Simulation summary

B3LYP-D4/C-PCM with 12 explicit outer waters gives the [MgBr(H$_{2}$O)$_{5}$]⁺ cation in water (octahedral, singlet) a mean length of the Mg–Br bonds of 2.807 Å, an average Mg–O distance to the coordinated water molecules of 2.100 Å, a total number of HBs donated to the outer solvating waters of 10 and a number of HOH···solute hydrogen bonds from the outer waters of 7.